formula & case & theory & remark & result \\
\hline
non-crystalline Al$_2$SiO$_5$ & reaction Al-O + NH3 → Al-NH2 + H-O of one molecule with one Al-O bond, at one 1.72 Å bond picked for a low transition state and for a low product, with the attacked Al bonded to 4 O, and the leaving O to 2 Al at an angle of 169° to the bond, before the molecule comes & r2SCAN+rVV10 & a learned potential made the glass & net Bader charge of the aluminum atom under attack 2.50 e; Bader effective charge of the departing O atom -1.63 e \\
non-crystalline Al$_3$O$_3$N & reaction Al-O + NH3 → Al-NH2 + H-O of one molecule with one Al-O bond, at one 1.98 Å bond picked as typical, with the attacked Al bonded to 3 O and 2 N, and the leaving O to 3 Al at angles of 88° and 123° to the bond, in the product & r2SCAN+rVV10 & a learned potential made the glass; other bonds change too & net Bader charge of the aluminum atom under attack 2.46 e; Bader effective charge of the departing O atom -1.50 e; q$_{Bader}$(N of the molecule) -1.73 e; atoms-in-molecules (AIM) net charge of the transferred hydrogen 0.60 e \\
amorphous HfAl2O5 & reaction Al-O + H2 → Al-H + H-O of one molecule with one Al-O bond, at one 1.79 Å bond picked as typical, with the attacked Al bonded to 4 O, and the leaving O to 2 Al and 2 Hf at angles of 107°, 109° and 110° to the bond, before the molecule comes & r2SCAN+rVV10 & a learned potential made the glass & net Bader charge of the aluminum atom under attack 2.48 e; Bader effective charge of the departing O atom -1.57 e \\